F on N's site with added H near the interface of Si3N4 on the polar faces of GaN, 1.2 Å deep in GaN, interface 1, Ga-face (0001) GaN/Si3N4 | HSE (remark: one site in one model; a metastable level; its depth differs with its charge; this method missed its lab check) | transition level above valence band of GaN (+3/+2): 2.35 eV | transition level above valence band of GaN (+2/+1): 1.86 eV
Ga vacancy near the SiO2 interface on both polar faces of GaN, GaN side of interface 1, the Ga-face (0001) of GaN facing SiO2, 3.3 Å in, 4 N neighbours | HSE (remark: one site in one model; not converged with the cell's size; this method missed its lab check) | transition level above valence band of GaN (-1/-2): 1.66 eV | transition level below conduction band of GaN (-1/-2): 1.55 eV | transition level above valence band of amorphous SiO2 (-1/-2): 2.68 eV | transition level below conduction band of amorphous SiO2 (-1/-2): 4.79 eV | transition level above valence band of GaN (-2/-3): 2.19 eV | transition level below conduction band of GaN (-2/-3): 1.02 eV
an N vacancy with added H and F near the interface of Al2O3 on GaN(0001), 1.5 Å into the GaN from interface 1, the Ga face, (0001), of GaN against Al2O3 | HISS (remark: one site in one model; a metastable level in HSE06; the same calculation in HSE06 missed its lab check) | transition level above valence band of GaN (0/-1): 2.68 eV